Within HSE06, CaTa2O6 (Pm-3) is found to have an electron complexity factor (HSE06) of 2.2, a HSE06 conduction-band effective mass in the light-mass direction of 0.57 mₑ, a largest principal electron effective mass (HSE06) of 0.57 mₑ, a smallest HSE06 direct gap between the first and second conduction bands near the band edge of 0.00 eV, an assured n-type complexity factor calculated with the HSE06 hybrid functional of 2.2 and an assured electron density-of-states effective mass (HSE06) of 0.97 mₑ. Within r2SCAN, Ti₂NbAl (Cmcm, orthorhombic) is found to have an elongation of the equilibrium morphology of 1.05, a Wulff shape flatness of 1.02, a Wulff area ratio A_{hkl}/A_total for the dominant form of 35 %, a surface energy weighted by Wulff facet area fractions of 2.186 J m⁻², a 5 nm particle formation energy of -0.013 eV/atom and a sphericity Ψ of the equilibrium particle shape of 0.95. Within r2SCAN, ZrReSi (Pnma) is found to have a volume per atom of 16.2 Å3/atom. Within r2SCAN, Y₂B₄C (Immm, orthorhombic) is found to have a volume per atom of 11.7 Å3/atom. Within r2SCAN, Zr₂TiRh₃ (Immm, orthorhombic) is found to have a lowest antisite pair formation energy of 0.48 eV. Within r2SCAN, Hf36C30N (C2/m) (no spin) is found to have a volume per atom of 13.4 Å3/atom. Y5UN6 (C2/m) was studied in PBEsol, where its volume per atom equals 14.1 Å3/atom. A (110)-oriented surface of Mn₄Ru₃Ga₂ (P1̄, triclinic) was studied in r2SCAN, where its electron work function equals 3.99 eV. ZrGe₃ (Cmcm, orthorhombic) was studied in r2SCAN+rVV10, where its net spin moment equals 0.00 μB per atom. A (010)-oriented surface of TaNi₂Ru (Cmcm, orthorhombic) was studied in r2SCAN, where its electron work function equals 5.02 eV. Within r2SCAN, a (111)-oriented surface of TaMoB₂ (Amm2, orthorhombic) is found to have a surface energy γ of 2.84 J m⁻². Pd₅SnTe₂ (I4/mmm, tetragonal) was studied in r2SCAN, where its formation energy from the elements equals -0.45 eV/atom. A (100)-oriented surface of Dy₂PdGe (P2₁/m, monoclinic) was studied in r2SCAN (remark: on (100), S next to Dy, H to Dy and Pd), where its DFT-r2SCAN energy of side-by-side H₂S dissociation products equals -2.45 eV. Within r2SCANh, Zn₈Ti₇SnN₁₆ (P1, triclinic) is found to have a theoretical density of 5.15 g/cm3 and an energy relative to competing phases of 5 meV/atom. Within r2SCAN+D4, YAlC (Cmcm, orthorhombic) is found to have a theoretical density of 4.36 g/cm3, an energy relative to competing phases of 6 meV/atom and a DOS at E_F of 0.12 per eV per atom. Within r2SCAN+U+rVV10, TiVO₄ (C222₁, orthorhombic) is found to have a largest site-resolved magnetic moment of 0.81 μ_B, a μ_0M_s of 0.17 T and a min(E_non-FM) − E_FM of 1 meV per magnetic atom. Bi₃NbO₇ (C222₁, orthorhombic) was studied in HSE06, where its calculated direct band gap equals 3.16 eV. A (001)-oriented surface of ordered In₀.₁₂₅Al₀.₈₇₅N (Cm, monoclinic) was studied in r2SCAN (remark: from the mean of two faces 0.7 eV apart), where its χ (semilocal DFT) equals 2.10 eV and its ionization potential (semilocal DFT) equals 5.91 eV. Within r2SCAN, Ba₁₆Zr₃Ti₁₂MoO₄₈ (Cm, monoclinic) is found to have a formation energy from the elements of -3.39 eV/atom. Within PBEsol, a V_{Al}[0] center in 211 MAX phase Nb₂AlC (Al-rich growth conditions) is found to have an E_form of 3.26 eV. When Mn2Si (phase not stated) is measured, the density is 6.2 g/cm³ (288 K). Mn2Si (Pnma) was studied in r2SCAN, where its theoretical density equals 6.17 g/cm3, its energy relative to competing phases equals 78 meV/atom, its cohesive energy equals 3.98 eV/atom and its DOS at E_F equals 0.44 per eV per atom. Within r2SCAN, CaYCuSe₃ (Cmcm, orthorhombic) is found to have a volume per atom of 23.3 Å3/atom. RbAlMo₂O₈ (P3̄m1, trigonal) was studied in r2SCAN+rVV10, where its net spin moment equals 0.00 μB per atom. A (100)-oriented surface of Ag₃Sn₄Se₈ (C2/m, monoclinic) was studied in r2SCAN, where its surface energy γ equals 0.30 J m⁻². A dilute Ge solute in Co13Ga3 (Amm2) was studied in r2SCAN, where its enthalpy of solution of Ge equals -0.04 eV, its solution energy of Ge at the solubility limit equals 0.17 eV and its ΔV_rel(Ge) equals 0.2 Å^3. Within r2SCAN, NbW₈ (R3̄, rhombohedral) is found to have a net spin moment of 0.00 μB per atom. Within r2SCAN+rVV10, K₂U₃Te₄O₁₈ (P1̄, triclinic) is found to have a shear modulus G of 32 GPa and a Young's modulus of elasticity of 79 GPa. Within PBEsol, Cu2InBSe4 (I-4) is found to have a formation energy from the elements of -0.24 eV/atom. Within the study of adsorption in HSE06+D4 (starting from r2SCAN's structures), a (210)-oriented surface of Ba₂ScPaO₆ (Fm3̄m, cubic) (slab: large) is found to have a HSE06-D4 adsorption energy of CO of -1.18 eV. Within r2SCAN, AlTaO4 (P2/c) is found to have a formation energy from the elements of -3.20 eV/atom. Within HSE06, Sr14Nb6O29 (P1) (no spin) is found to have a volume per atom of 14.8 Å3/atom. Within r2SCAN+rVV10, with faces that a learned potential relaxed and DFT didn't, SrGa₂As₂ (P2/m, monoclinic) is found to have an energy of formation of a 5 nm nanocrystal based on surface slabs optimised with an ML potential instead of DFT of -0.655 eV/atom.